At the B3LYP-D4/C-PCM level, the first transition state in the aqueous cleavage of the Hf-O bond of Hf(OH)3-OZr(OH)3 (a cluster model of doped or mixed HfO2) by HF2⁻ (3 further explicit waters, etchant at 1 mol/L, a path on which the metal first binds the new group; at this point: Hf-F forms) shows a length of the Hf–O bond to the leaving group of 1.981 angstrom, a modulus of the imaginary frequency ω_i of 81 cm^-1, a d(Hf–F) of the forming bond of 3.041 angstrom and a bond angle between the attacking and departing groups of 81 deg.
According to ωB97X-D3(BJ), gaseous Hf(OtBu)2⁺ (doublet, cation of: bis(tert-butoxo)hafnium) has a central atom–ligand distance d(Hf–O) of 1.840 angstrom and an O–Hf–O angle of 113 deg.
According to ωB97X-D3(BJ), the transition state of the gas-phase reaction Hf(CH3O)(MeCp)2(CH3) + Si(NH2)4 → Hf(NHSi(NH2)3)(MeCp)2(CH3) + CH3OH (singlet path; second reactant: a molecular model of an amino group; surface modeled: silicon nitride) has a bond-breaking Hf···O distance of 2.41 angstrom, a Mayer bond order (MBO) of the Hf–O bond being broken of 0.42, a bond-breaking H···N distance of 1.37 angstrom, a Mayer bond order (MBO) of the H–N bond being broken of 0.28, a bond-forming Hf···N distance of 2.26 angstrom and a Mayer bond order of the forming Hf-N bond of 0.74.
According to ωB97X-D3(BJ), the transition state of the gas-phase reaction Hf(CH3O)3Cp + HOSiH2OSiH2OH → Hf(OSiH2OSiH2OH)(CH3O)2Cp + CH3OH (singlet path; path: direct proton transfer from the second OH; second reactant: a molecular model of a pair of neighbouring silanols; surface modeled: silica) has a bond-breaking Hf···O distance of 2.24 angstrom, a Mayer bond order (MBO) of the Hf–O bond being broken of 0.51, a H-O distance (shorter breaking bond) of 1.00 Å, a H-O Mayer bond order (shorter breaking bond) of 0.79, a H-O distance (longer breaking bond) of 1.10 Å and a H-O Mayer bond order (longer breaking bond) of 0.59.
According to ωB97X-D3(BJ), the product complex of the gas-phase reaction Hf(CH3O)3Cp + Si(OH)(CH3)(OSiH3)2 → Hf(OSi(CH3)(OSiH3)2)(CH3O)2Cp + CH3OH (singlet; second reactant: a molecular model of a silanol beside a methyl; surface modeled: a low-k organosilicate) has a r(Hf–O) of the scissile bond of 2.40 angstrom, a bond order (Mayer) of the Hf–O bond broken on going from reactants to products of 0.35, a r(H–O) of the scissile bond of 3.32 angstrom, a bond order (Mayer) of the H–O bond broken on going from reactants to products of 0.00, a Hf-O bond distance (bond that forms during the reaction) of 1.99 angstrom and a Mayer bond index of the Hf-O bond that the reaction creates of 0.86.
At the B3LYP-D4/C-PCM level, the fifth transition state in the aqueous cleavage of the Hf-O bond of Hf(OH)2F-OHf(OH)3 (a cluster model of HfO2) by H2O2 (keeping its O-O bond) (3 further explicit waters, etchant at 1 mol/L, a path on which the metal first binds the new group; at this point: Hf-O breaks) shows a length of the Hf–O bond to the leaving group of 3.130 angstrom and a modulus of the imaginary frequency ω_i of 90 cm^-1.
According to ωB97X-D3(BJ), the gas-phase reaction Hf(CH3O)(MeCp)2(CH3) + B(OH)(OSiH3)2 → Hf(OB(OSiH3)2)(MeCp)2(CH3) + CH3OH (second reactant: a molecular model of boron's hydroxyl; surface modeled: silica) has a first reactant's reacting Hf–O bond length of 1.95 angstrom, a BO_Mayer(Hf–O) of the reacting bond in reactant 1 of 1.03, a Hirshfeld charge of Hf in the first reactant of 0.56 e, a R_H–O (reacting bond in reactant 2) of 0.96 angstrom and a Mayer bond index for the H-O bond that reacts in the second reactant of 0.91.
At the B3LYP-D4/C-PCM level, the intermediate in the aqueous cleavage of the Hf-O bond of Hf(OH)3-OY(OH)2(H2O) (a cluster model of doped or mixed HfO2) by HCl (3 further explicit waters, etchant at 1 mol/L, its parts already together, a path on which the metal first binds the new group; at this point: with the bond whole and a new group other than water on the metal) shows a length of the Hf–O bond to the leaving group of 2.171 angstrom, a Hf-Cl bond length (entering group) of 2.662 angstrom and an angle of the new bond relative to the bond to the leaving group of 83 deg.
At the B3LYP-D4/C-PCM level, the second transition state in the aqueous cleavage of the Hf-O bond of Hf(OH)3-OTi(OH)3 (a cluster model of doped or mixed HfO2) by H3PO4 (3 further explicit waters, etchant at 1 mol/L, a path on which the metal first binds the new group; at this point: 2 H transfers) shows a length of the Hf–O bond to the leaving group of 2.055 angstrom and a modulus of the imaginary frequency ω_i of 272 cm^-1.
According to ωB97X-D3(BJ), the transition state of the gas-phase reaction Hf(CH3O)3Cp + SiF(OH)(OSiH3)2 → Hf(OSiF(OSiH3)2)(CH3O)2Cp + CH3OH (singlet path; second reactant: a molecular model of a silanol beside a fluoride; surface modeled: silica) has a bond-breaking Hf···O distance of 2.13 angstrom, a Mayer bond order (MBO) of the Hf–O bond being broken of 0.65, a bond-breaking H···O distance of 1.14 angstrom, a Mayer bond order (MBO) of the H–O bond being broken of 0.52, a bond-forming Hf···O distance of 2.26 angstrom and a Mayer bond order of the forming Hf-O bond of 0.47.
According to ωB97X-D3(BJ), gaseous Hf(OH)⁺ (singlet, cation of: hydroxohafnium) has a Hf–O separation of 1.809 angstrom.
At the ωB97X-D3(BJ) level, the gas-phase reaction HfCpCl3 + Si(OCH3)(OSiH3)3 → Hf(CH3O)CpCl2 + SiCl(OSiH3)3 (second reactant: a molecular model of a methoxy group; surface modeled: silica) shows a r_Hf–O (new bond in product 1) of 1.90 angstrom, a BO_Mayer(Hf–O) of the new bond in product 1 of 1.13, a Hirshfeld charge of Hf in the first product of 0.61 e, an interatomic distance R(Si-Cl) of the newly created bond in the second product of 2.06 angstrom, a Mayer bond order of the new Si-Cl bond in the second product of 1.12 and a Hirshfeld partial charge on Si at the reaction center of the second product of 0.57 e.
At the ωB97X-D3(BJ) level, the transition state of the gas-phase reaction Hf(CH3O)(MeCp)2(CH3) + cyclo[NHSiH2NHSiH2] → Hf(NHSiH2NHSiH2OCH3)(MeCp)2(CH3) (singlet path, step 1 of 2; second reactant: a molecular model of a silazane ring of two Si; surface modeled: silicon nitride) shows a r(Hf–O) of the scissile bond of 2.04 angstrom, a bond order (Mayer) of the Hf–O bond broken on going from reactants to products of 0.74, a r(Si–N) of the scissile bond of 1.76 angstrom, a bond order (Mayer) of the Si–N bond broken on going from reactants to products of 0.99, a Hf-N bond distance (bond that forms during the reaction) of 3.29 angstrom and a Mayer bond index of the Hf-N bond that the reaction creates of 0.14.
At the B3LYP-D4/C-PCM level, the first transition state in the aqueous cleavage of the Hf-O bond of Hf(OH)3-OAl(OH)2(H2O) (a cluster model of doped or mixed HfO2) by HCl (3 further explicit waters, etchant at 1 mol/L, its parts already together, a path on which the metal first binds the new group; at this point: Hf-Cl forms) shows a length of the Hf–O bond to the leaving group of 2.213 angstrom, a modulus of the imaginary frequency ω_i of 88 cm^-1, a d(Hf–Cl) of the forming bond of 3.382 angstrom and a bond angle between the attacking and departing groups of 139 deg.
According to ωB97X-D3(BJ), the reactant complex of the gas-phase reaction Hf(CH3O)3Cp + cyclo[OSiH2OSiH2OSiH2] → Hf(OSiH2OSiH2OSiH2OCH3)(CH3O)2Cp (singlet; second reactant: a molecular model of a siloxane ring of three Si; surface modeled: silica) has a r(Hf–O) of the scissile bond of 2.04 angstrom, a bond order (Mayer) of the Hf–O bond broken on going from reactants to products of 0.69, a r(Si–O) of the scissile bond of 1.71 angstrom, a bond order (Mayer) of the Si–O bond broken on going from reactants to products of 0.86, a Hf-O bond distance (bond that forms during the reaction) of 2.23 angstrom and a Mayer bond index of the Hf-O bond that the reaction creates of 0.35.
At the ωB97X-D3(BJ) level, gaseous Hf(OH) (name: hydroxohafnium) shows a Hf–O separation of 1.884 angstrom.
According to ωB97X-D3(BJ), the gas-phase reaction HfI4 + C6H5OH → Hf(OC6H5)I3 + HI (second reactant: a molecular model of a phenolic hydroxyl; surface modeled: an oxidised carbon mask, or a resist) has a r_Hf–O (new bond in product 1) of 1.88 angstrom, a BO_Mayer(Hf–O) of the new bond in product 1 of 1.14, a Hirshfeld charge of Hf in the first product of 0.53 e, an interatomic distance R(H-I) of the newly created bond in the second product of 1.61 angstrom and a Mayer bond order of the new H-I bond in the second product of 0.99.
According to ωB97X-D3(BJ), the transition state of the gas-phase reaction Hf(CH3O)3Cp + cyclo[OSiH2OSiH2] → Hf(OSiH2OSiH2OCH3)(CH3O)2Cp (singlet path, step 2 of 2; second reactant: a molecular model of a siloxane ring of two Si; surface modeled: silica) has a r(Hf–O) of the scissile bond of 2.19 angstrom, a bond order (Mayer) of the Hf–O bond broken on going from reactants to products of 0.41, a r(Si–O) of the scissile bond of 1.83 angstrom, a bond order (Mayer) of the Si–O bond broken on going from reactants to products of 0.70, a Hf-O bond distance (bond that forms during the reaction) of 2.17 angstrom and a Mayer bond index of the Hf-O bond that the reaction creates of 0.44.
According to B3LYP-D4/C-PCM, the third transition state in the aqueous cleavage of the Hf-O bond of HfF3-OSi(OH)3 (a cluster model of a silicate of Hf) by H3PO4 (3 further explicit waters, etchant at 1 mol/L, a path on which the metal first binds the new group; at this point: H transfer) has a length of the Hf–O bond to the leaving group of 2.226 angstrom and a modulus of the imaginary frequency ω_i of 523 cm^-1.
According to B3LYP-D4/C-PCM, the second intermediate in the aqueous cleavage of the Hf-O bond of Hf(OH)3-OZr(OH)3 (a cluster model of doped or mixed HfO2) by F⁻ (3 further explicit waters, etchant at 1 mol/L, a path on which the metal first binds the new group; at this point: with the bond whole and a new group other than water on the metal) has a length of the Hf–O bond to the leaving group of 2.180 angstrom, a Hf-F bond length (entering group) of 2.063 angstrom and an angle of the new bond relative to the bond to the leaving group of 84 deg.
At the B3LYP-D4/C-PCM level, the first transition state in the aqueous cleavage of the Hf-O bond of Hf(OH)3-OZr(OH)3 (a cluster model of doped or mixed HfO2) by H2O2 (keeping its O-O bond) (3 further explicit waters, etchant at 1 mol/L, a path on which the metal first binds the new group; at this point: Hf-O forms) shows a length of the Hf–O bond to the leaving group of 2.218 angstrom, a modulus of the imaginary frequency ω_i of 57 cm^-1, a d(Hf–O) of the forming bond of 3.331 angstrom and a bond angle between the attacking and departing groups of 89 deg.
At the ωB97X-D3(BJ) level, the gas-phase reaction HfCp2Cl2 + Si(OH)(CH3)(OSiH3)2 → Hf(OSi(CH3)(OSiH3)2)Cp2Cl + HCl (second reactant: a molecular model of a silanol beside a methyl; surface modeled: a low-k organosilicate) shows a r_Hf–O (new bond in product 1) of 1.98 angstrom, a BO_Mayer(Hf–O) of the new bond in product 1 of 0.92, a Hirshfeld charge of Hf in the first product of 0.59 e, an interatomic distance R(H-Cl) of the newly created bond in the second product of 1.28 angstrom and a Mayer bond order of the new H-Cl bond in the second product of 0.99.
According to ωB97X-D3(BJ), the gas-phase reaction Hf(CH3O)3Cp + Si(OH)(NH2)3 → Hf(OSi(NH2)3)(CH3O)3 + CpH (second reactant: a molecular model of a silanol on nitride; surface modeled: silicon nitride) (remark: the new group bends back onto the metal, which a surface may not allow) has a r_Hf–O (new bond in product 1) of 2.03 angstrom, a BO_Mayer(Hf–O) of the new bond in product 1 of 0.85 and a Hirshfeld charge of Hf in the first product of 0.81 e.
At the ωB97X-D3(BJ) level, gaseous Hf(OEt)⁺ (singlet, cation of: ethoxohafnium) shows a Hf–O separation of 1.790 angstrom.
At the B3LYP-D4/C-PCM level, the first intermediate in the aqueous cleavage of the Hf-O bond of Hf(OH)3-OSi(OH)3 (a cluster model of a silicate of Hf) by HCl (3 further explicit waters, etchant at 1 mol/L, its parts already together, a path on which the metal first binds the new group; at this point: with the bond whole and a new group other than water on the metal) shows a length of the Hf–O bond to the leaving group of 2.018 angstrom, a Hf-Cl bond length (entering group) of 2.540 angstrom and an angle of the new bond relative to the bond to the leaving group of 167 deg.
According to B3LYP-D4/C-PCM, the first intermediate in the aqueous cleavage of the Hf-O bond of Hf(OH)3-OZr(OH)3 (a cluster model of doped or mixed HfO2) by HF with H3O⁺ (3 further explicit waters, etchant at 1 mol/L, its parts already together, a path on which the metal first binds the new group; at this point: with the bond whole and a new group other than water on the metal) has a length of the Hf–O bond to the leaving group of 1.978 angstrom, a Hf-F bond length (entering group) of 2.010 angstrom and an angle of the new bond relative to the bond to the leaving group of 101 deg.
According to ωB97X-D3(BJ), the gas-phase reaction Hf(CH3O)(MeCp)2(CH3) + SiH3OH → Hf(OSiH3)(MeCp)2(CH3) + CH3OH (second reactant: a molecular model of a lone silanol, in its smallest model; surface modeled: silica) has a r_Hf–O (new bond in product 1) of 1.98 angstrom, a BO_Mayer(Hf–O) of the new bond in product 1 of 0.91, a Hirshfeld charge of Hf in the first product of 0.58 e, an interatomic distance R(H-O) of the newly created bond in the second product of 0.96 angstrom and a Mayer bond order of the new H-O bond in the second product of 0.98.
At the B3LYP-D4/C-PCM level, the first intermediate in the aqueous cleavage of the Hf-O bond of Hf(OH)3-OTi(OH)3 (a cluster model of doped or mixed HfO2) by H2O2 (keeping its O-O bond) (3 further explicit waters, etchant at 1 mol/L, a path on which the metal first binds the new group; at this point: with the bond whole and a new group other than water on the metal) shows a length of the Hf–O bond to the leaving group of 2.106 angstrom.
According to B3LYP-D4/C-PCM, the fourth intermediate in the aqueous cleavage of the Hf-O bond of Hf(OH)3-OHf(OH)3 (a cluster model of HfO2) by H2O2 (keeping its O-O bond) (3 further explicit waters, etchant at 1 mol/L, a path on which the metal first binds the new group; at this point: with the bond whole and a new group other than water on the metal) has a length of the Hf–O bond to the leaving group of 2.524 angstrom.
At the B3LYP-D4/C-PCM level, the first activated complex formed as H3PO4 splits the hafnium–oxygen bond of Hf(OH)2F-OHf(OH)3 (a cluster mimicking HfO2) in aqueous solution (3 further explicit waters, etchant at 1 mol/L, a path on which the metal first binds the new group; at this point: Hf-O forms) shows a length of the Hf–O bond to the leaving group of 2.194 angstrom, a modulus of the imaginary frequency ω_i of 75 cm^-1, a d(Hf–O) of the forming bond of 2.898 angstrom and a bond angle between the attacking and departing groups of 59 deg.
At the B3LYP-D4/C-PCM level, the fourth transition state in the aqueous cleavage of the Hf-O bond of Hf(OH)3-OHf(OH)3 (a cluster model of HfO2) by HF2⁻ (3 further explicit waters, etchant at 1 mol/L, a path on which the metal first binds the new group; at this point: Hf-O breaks) shows a length of the Hf–O bond to the leaving group of 3.124 angstrom and a modulus of the imaginary frequency ω_i of 91 cm^-1.
According to ωB97X-D3(BJ), the gas-phase reaction Hf(CH3O)3Cp + B(OH)(OSiH3)2 → Hf(OB(OSiH3)2)(CH3O)2Cp + CH3OH (second reactant: a molecular model of boron's hydroxyl; surface modeled: silica) has a r_Hf–O (new bond in product 1) of 1.98 angstrom, a BO_Mayer(Hf–O) of the new bond in product 1 of 0.86, a Hirshfeld charge of Hf in the first product of 0.74 e, an interatomic distance R(H-O) of the newly created bond in the second product of 0.96 angstrom and a Mayer bond order of the new H-O bond in the second product of 0.98.